[harmonic transition-state theory on rev-vdW-DF2] reaction Me-amd* + HI* → HMe-amd* + I* on Ru(0001), HMe-amd: N,N'-dimethylacetamidine, Me-amd: N,N'-dimethylacetamidinate (remark: this method missed its lab check on barriers): log10 of the forward rate constant in s⁻¹ at 200 °C, per site at unit coverages = 9.8, log10 of the forward rate constant in s⁻¹ at 300 °C, per site at unit coverages = 10.1, log10 of the forward rate constant in s⁻¹ at 400 °C, per site at unit coverages = 10.2, log10 of the backward rate constant in site⁻¹ s⁻¹ at 300 °C and unit coverages = -4.5
[harmonic transition-state theory on optB88-vdW//rev-vdW-DF2] CCHCCHCO(ads) → CHCCHC(ads) + CO(ads) on Rh(111) (remark: the same calculation in rev-vdW-DF2 missed its lab check on barriers): log10(kf/s⁻¹) at 200 °C = 6.4, log10(kf/s⁻¹) at 300 °C = 7.8, log10(kf/s⁻¹) at 400 °C = 8.8, log10 of the backward rate constant in site⁻¹ s⁻¹ at 300 °C and unit coverages = 1.6
[harmonic transition-state theory on r2SCAN+rVV10//rev-vdW-DF2] the reaction COOH* → CO2* + H* on Pt(111) (remark: the same calculation in rev-vdW-DF2 missed its lab check on barriers): log10(kf/s⁻¹) at 200 °C = 5.9, log10(kf/s⁻¹) at 300 °C = 7.3, log10(kf/s⁻¹) at 400 °C = 8.3, log10 of the backward rate constant in site⁻¹ s⁻¹ at 300 °C and unit coverages = 4.5
[harmonic transition-state theory on r2SCAN+rVV10//rev-vdW-DF2] the reaction Al(CH3)2* + MoO2Cl2* → Al(CH3)2Cl* + MoO2Cl* on Mo(321) (remark: the same calculation in rev-vdW-DF2 missed its lab check on barriers; the barrier may be too low, as DFT didn't follow the whole path; a much lower path may exist): log10 of the forward rate constant in s⁻¹ at 200 °C, per site at unit coverages = -10.2, log10 of the forward rate constant in s⁻¹ at 300 °C, per site at unit coverages = -6.2, log10 of the forward rate constant in s⁻¹ at 400 °C, per site at unit coverages = -3.3, log10 of the backward rate constant in site⁻¹ s⁻¹ at 300 °C and unit coverages = -5.0
[harmonic transition-state theory on optB88-vdW//rev-vdW-DF2] CH3N(CH3)NH(a) → N(CH3)2(a) + NH(a), TiN(100), N/Ti termination (remark: the same calculation in rev-vdW-DF2 missed its lab check on barriers): log10(kf/s⁻¹) at 200 °C = 4.9, log10(kf/s⁻¹) at 300 °C = 6.4, log10(kf/s⁻¹) at 400 °C = 7.5, log10 of the backward rate constant in site⁻¹ s⁻¹ at 300 °C and unit coverages = -0.6
[harmonic transition-state theory on rev-vdW-DF2] decomposition of surface-bound H2 to 2 surface-bound hydrogen atoms on Ir(111) already carrying 13.6 F per nm², slab area 1.03 × 10⁻¹⁴ cm² per cell (remark: this method missed its lab check on clean surfaces' barriers): log10(kf/s⁻¹) at 200 °C = 10.1, log10(kf/s⁻¹) at 300 °C = 10.6, log10(kf/s⁻¹) at 400 °C = 10.9, log10 of the backward rate constant in site⁻¹ s⁻¹ at 300 °C and unit coverages = 10.3, log10 of the reactive uptake coefficient at 300 °C, excluding site blocking by the layer = 0.0